Computed values

Calculations on the gas-phase reaction Hf(CH3O)3Cp + Si(NH2)4 → Hf(CH3O)2(NH2)Cp + Si(NH2)3(OCH3) (second reactant: a molecular model of an amino group; surface modeled: silicon nitride) with PW6B95-D3(BJ)//ωB97X-D3(BJ) (remark: not checked against measurements; another of the model's groups binds in the highest saddle, which may lie too low) yield a transition-state enthalpy at 298 K (relative to the separated reactants, singlet path, step 1 of 2) of -62.1 kJ/mol.

Calculations on the oxidative addition reaction [Rh(acac)] + H₂ → [RhH₂(acac)] in the gas phase (acac: acetylacetonate) with PW6B95-D3(BJ)//ωB97X-D3(BJ) (remark: the same calculation in ωB97M-V missed its lab check on activation energies; a ground state's spin is unsure; a lower saddle may exist) yield a transition-state enthalpy at 298 K (relative to the separated reactants, singlet path, step 2 of 2) of -54.7 kJ/mol.

With ωB97M-V//ωB97X-D3(BJ), we obtain for the exchange reaction Pt(CH₂CHCH₂)₂(g) + SiH₂Cl₂(g) → Pt(CH₂CHCH₂)Cl(g) + SiH₂ClCH₂CHCH₂(g) (remark: not checked against measurements) a transition-state enthalpy at 298 K (relative to the separated reactants, singlet path, step 1 of 2) of 76.9 kJ/mol.

Calculations on the gas-phase abstraction Ta(CH3)3Cl2 + SiH3 → Ta(CH3)3Cl + SiH3Cl with ωB97M-V//ωB97X-D3(BJ) (remark: this method missed its lab check on activation energies; part of the path wasn't followed, so the barrier may be higher; strong spin-orbit coupling is left out) yield a transition-state enthalpy at 298 K (relative to the separated reactants, doublet path) of -31.5 kJ/mol.

Calculations on the formation of RuH₄(PF₃)₃ from RuH₂(PF₃)₃ and H₂ by gas-phase oxidative addition with r2SCAN-D4//ωB97X-D3(BJ) (remark: the same calculation in ωB97M-V missed its lab check on activation energies) yield a transition-state enthalpy at 298 K (relative to the separated reactants, singlet path, step 2 of 2) of -70.8 kJ/mol.

Calculations on the exchange reaction WOCl₄(g) + Al(CH₃)₃(g) → WO(CH₃)Cl₃(g) + Al(CH₃)₂Cl(g) with r2SCAN-D4//ωB97X-D3(BJ) (remark: not checked against measurements) yield a transition-state enthalpy at 298 K (relative to the separated reactants, singlet path, step 2 of 2) of -28.2 kJ/mol.

With CCSD(T)//ωB97X-D3(BJ), we obtain for the gas-phase addition MoO2Br2 + HCHO → Mo(HCOO)(OH)Br2 (remark: not checked against measurements; its basis overbinds saddles with such heavy atoms, so the barrier is probably too low) a transition-state enthalpy at 298 K (relative to the separated reactants, triplet path, step 2 of 2) of 274.1 kJ/mol.

With PW6B95-D3(BJ)//ωB97X-D3(BJ), we obtain for the gas-phase addition WOCl4 + BH3 → WH(BH2O)Cl4 (remark: not checked against measurements) a transition-state enthalpy at 298 K (relative to the separated reactants, singlet path, step 1 of 2) of -3.0 kJ/mol.

With ωB97M-V//ωB97X-D3(BJ), we obtain for the exchange reaction WOF₄(g) + AlH₃(g) → WH(O)F₃(g) + AlH₂F(g) (remark: not checked against measurements) a transition-state enthalpy at 298 K (relative to the separated reactants, singlet path, step 2 of 2) of -101.5 kJ/mol.

With CCSD(T)//ωB97X-D3(BJ), we obtain for the gas-phase ligand exchange NbCl5 + AlH(CH3)2 → NbHCl4 + Al(CH3)2Cl (remark: not checked against measurements; its basis overbinds saddles with such heavy atoms, so the barrier is probably too low) a transition-state enthalpy at 298 K (relative to the separated reactants, singlet path, step 2 of 2) of -114.8 kJ/mol.

With r2SCAN-D4//ωB97X-D3(BJ), we obtain for the exchange reaction HfF₄(g) + SiH₂Cl₂(g) → HfHF₃(g) + SiHCl₂F(g) (remark: not checked against measurements) a transition-state enthalpy at 298 K (relative to the separated reactants, singlet path, step 1 of 2) of 59.7 kJ/mol.

Calculations on the exchange reaction TiCl₄(g) + SiH₂Cl₂(g) → TiHCl₃(g) + SiHCl₃(g) with PBE0-D3(BJ)//ωB97X-D3(BJ) (remark: not checked against measurements; part of the path wasn't followed, so the barrier may be higher) yield a transition-state enthalpy at 298 K (relative to the separated reactants, singlet path) of 97.0 kJ/mol.